Simulation summary

Compound & Case & Theory & Remark & min. C-H bond distance [Å] & Largest bond length d(C–H) [Å] & Perpendicular height above the outermost heavy atom of the adsorbate-free substrate [Å] \\
\hline
OH-terminated α-cristobalite SiO2(101) bearing 4.9 single Si–OH groups per square nanometer & C atom (in C10H25HfN2O; bonded to 3 H and N; C-N 1.44 Å) of the adsorbed product of the step O-Hf(NEtMe)3* + tBuOH → O-Hf(NEtMe)2(OtBu)* + HNEtMe (earlier: Hf(NEtMe)4 binds at O-H and loses NEtMe as HNEtMe), adsorbed at an areal density of 0.61/nm² & r2SCAN+rVV10 & the product may have lower forms & 1.09 & 1.10 & 3.9 \\